Computed values

| crystal | space group | case | method | result |
|---|---|---|---|---|
| LaHgPO | #129 | - | DFT (PBEsol) | elastic stiffness constant C33 86.01 GPa; elastic stiffness constant C44 20.10 GPa; VRH Poisson's ratio 0.313; vL (polycrystal) 3.762 km/s; transverse elastic wave velocity in the polycrystal 1.962 km/s; θD from the mean sound velocity 244.4 K |
| LaIrSiC | #129 | - | DFT (PBEsol) | elastic stiffness constant C33 266.0 GPa; elastic stiffness constant C44 70.70 GPa; VRH Poisson's ratio 0.287; vL (polycrystal) 5.329 km/s; transverse elastic wave velocity in the polycrystal 2.912 km/s; θD from the mean sound velocity 376.4 K |
| Nb7Pt | I4/mmm | - | DFT (PBEsol) | elastic stiffness constant C33 309.2 GPa; elastic stiffness constant C44 66.75 GPa; VRH Poisson's ratio 0.345; vL (polycrystal) 5.367 km/s; transverse elastic wave velocity in the polycrystal 2.613 km/s; θD from the mean sound velocity 339.2 K |
| BaHfAu2Ga2 | #187 | - | DFT (PBEsol) | elastic stiffness constant C33 113.2 GPa; elastic stiffness constant C44 26.21 GPa; Drude plasma energy ħω_p averaged over directions 3.279 eV; Drude ħω_p (ab-plane component) 3.760 eV; ωp ∥ c 1.997 eV; bulk resistivity × MFP, directional mean 22.44 10⁻¹⁶ Ω m² |
| Ag4SSe | #99 | - | DFT (PBEsol) | elastic stiffness constant C33 27.72 GPa; elastic stiffness constant C44 1.88 GPa; VRH Poisson's ratio 0.342 |
| Ga5P2AsSb2 | #119 | - | DFT (PBEsol) | elastic stiffness constant C33 103.0 GPa; elastic stiffness constant C44 48.41 GPa; VRH Poisson's ratio 0.249; calculated Vickers hardness (empirical relation) 6.000 GPa; vL (polycrystal) 4.834 km/s; transverse elastic wave velocity in the polycrystal 2.793 km/s |
| YGaO3 | #155 | - | DFT (PBEsol) | elastic stiffness constant C33 216.3 GPa; elastic stiffness constant C44 59.98 GPa; VRH Poisson's ratio 0.335; vL (polycrystal) 6.722 km/s; transverse elastic wave velocity in the polycrystal 3.349 km/s; θD from the mean sound velocity 489.1 K |
| CaPdAlSi2 | #119 | - | HSE06 hybrid DFT | elastic stiffness constant C33 214.8 GPa; elastic stiffness constant C44 63.09 GPa; VRH Poisson's ratio 0.269; vL (polycrystal) 6.307 km/s; transverse elastic wave velocity in the polycrystal 3.546 km/s; θD from the mean sound velocity 451.9 K |
| WIrCu | P4/nmm | - | DFT (PBEsol) | elastic stiffness constant C33 309.1 GPa; elastic stiffness constant C44 124.5 GPa; Drude plasma energy ħω_p averaged over directions 5.877 eV; Drude ħω_p (ab-plane component) 6.553 eV; ωp ∥ c 4.211 eV; bulk resistivity × MFP, directional mean 7.726 10⁻¹⁶ Ω m² |
| LiLaCoAl2 | #123 | - | DFT (PBEsol) | elastic stiffness constant C33 137.9 GPa; elastic stiffness constant C44 35.37 GPa; VRH Poisson's ratio 0.232; vL (polycrystal) 5.483 km/s; transverse elastic wave velocity in the polycrystal 3.239 km/s; θD from the mean sound velocity 401.3 K |
| LiSr2AgAs2 | #187 | - | DFT (PBEsol) | elastic stiffness constant C33 65.59 GPa; elastic stiffness constant C44 33.42 GPa; VRH Poisson's ratio 0.213; vL (polycrystal) 4.352 km/s; transverse elastic wave velocity in the polycrystal 2.629 km/s; θD from the mean sound velocity 301.6 K |
| Hf3CuZn2 | #123 | - | HSE06 hybrid DFT | elastic stiffness constant C33 147.1 GPa; elastic stiffness constant C44 79.14 GPa; VRH Poisson's ratio 0.331; vL (polycrystal) 4.008 km/s; transverse elastic wave velocity in the polycrystal 2.015 km/s; θD from the mean sound velocity 258.1 K |
| Ti2RhAl8 | #123 | - | DFT (PBEsol) | elastic stiffness constant C33 207.5 GPa; elastic stiffness constant C44 77.20 GPa; VRH Poisson's ratio 0.257; vL (polycrystal) 7.207 km/s; transverse elastic wave velocity in the polycrystal 4.122 km/s; θD from the mean sound velocity 544.1 K |
| YMgB4 | #191 | 1 + 1 superlattice | DFT (PBEsol) | elastic stiffness constant C33 279.7 GPa; elastic stiffness constant C44 76.98 GPa; Drude plasma energy ħω_p averaged over directions 4.095 eV; Drude ħω_p (ab-plane component) 4.338 eV; ωp ∥ c 3.561 eV; bulk resistivity × MFP, directional mean 15.01 10⁻¹⁶ Ω m² |
| Hf2TiSiC4 | #156 | - | DFT (PBEsol) | elastic stiffness constant C33 244.1 GPa; elastic stiffness constant C44 34.16 GPa; VRH Poisson's ratio 0.369; vL (polycrystal) 5.602 km/s; transverse elastic wave velocity in the polycrystal 2.551 km/s; θD from the mean sound velocity 358.7 K |
| Zr2SnPtTe8 | #156 | - | rVV10 | elastic stiffness constant C33 44.75 GPa; elastic stiffness constant C44 9.87 GPa; VRH Poisson's ratio 0.314 |
| Te2As2Se | #166 | - | rev-vdW-DF2 | elastic stiffness constant C33 39.78 GPa; elastic stiffness constant C44 22.17 GPa; VRH Poisson's ratio 0.236 |
| Y3RuZn2 | #123 | - | HISS | elastic stiffness constant C33 92.33 GPa; elastic stiffness constant C44 54.35 GPa; VRH Poisson's ratio 0.252; vL (polycrystal) 4.644 km/s; transverse elastic wave velocity in the polycrystal 2.676 km/s; θD from the mean sound velocity 316.2 K |
| In2Al2AsSb3 | #115 | - | DFT-LDA | elastic stiffness constant C33 77.06 GPa; elastic stiffness constant C44 34.67 GPa; VRH Poisson's ratio 0.289; calculated Vickers hardness (empirical relation) 4.132 GPa; vL (polycrystal) 4.217 km/s; transverse elastic wave velocity in the polycrystal 2.297 km/s |
| Ta2V3Ge | #166 | - | DFT (PBEsol) | elastic stiffness constant C33 379.2 GPa; elastic stiffness constant C44 98.08 GPa; Drude plasma energy ħω_p averaged over directions 3.494 eV; Drude ħω_p (ab-plane component) 3.444 eV; ωp ∥ c 3.591 eV; bulk resistivity × MFP, directional mean 11.63 10⁻¹⁶ Ω m² |
| Ti2SiC | #123 | - | HSE06 hybrid DFT | elastic stiffness constant C33 349.8 GPa; elastic stiffness constant C44 71.19 GPa; VRH Poisson's ratio 0.256; vL (polycrystal) 8.377 km/s; transverse elastic wave velocity in the polycrystal 4.795 km/s; θD from the mean sound velocity 673.3 K |
| Hf2W3CN4 | P3m1 | - | DFT (PBEsol) | elastic stiffness constant C33 738.3 GPa; elastic stiffness constant C44 187.1 GPa; VRH Poisson's ratio 0.239; vL (polycrystal) 6.392 km/s; transverse elastic wave velocity in the polycrystal 3.745 km/s; θD from the mean sound velocity 561.6 K |
| Li2TeBr6 | #148 | - | DFT-LDA | elastic stiffness constant C33 41.92 GPa; elastic stiffness constant C44 13.96 GPa; ω_max(Γ) of the simulation cell 320.2 cm-1; VRH Poisson's ratio 0.274 |
| Ag2HgSiS4 | #121 | - | DFT (PBEsol) | elastic stiffness constant C33 85.27 GPa; elastic stiffness constant C44 22.94 GPa; VRH Poisson's ratio 0.379; vL (polycrystal) 4.104 km/s; transverse elastic wave velocity in the polycrystal 1.813 km/s; θD from the mean sound velocity 218.5 K |